ZrNiPdSn (F-43m) was studied in DFT (r2SCAN), where its abs. cross section per particle volume (small sphere in water, 400–700 nm) equals 12 μm²/μm³ and its abs. cross section per particle volume (small sphere in water, 700–1350 nm) equals 6.3 μm²/μm³.

Within DFT (r2SCAN), HfTiBiP (P-3m1) is found to have a dip position in the reflection spectrum of 560 nm and a dip reflectivity R_dip of 45 %.

orthorhombic Ce3Pt3In2Sn (Amm2) was studied in DFT (r2SCAN), where its plasma frequency ωp equals 1.66 eV, its root-mean-square Fermi velocity equals 1.37 ×10⁵ m/s, its product of electrical resistivity ρ and carrier mean free path λ equals 31.2 ×10⁻¹⁶ Ω m², its minimum plasma frequency equals 1.47 eV, its largest principal plasma frequency equals 1.96 eV and its ρ0λ along the best axis equals 23.9 ×10⁻¹⁶ Ω m².

orthorhombic MoNiIr (Imm2) was studied in DFT (r2SCAN), where its CIELAB lightness L* equals 83, its a* value equals 1, its CIELAB b* equals 0.00 and its C* value in CIELAB color space equals 1.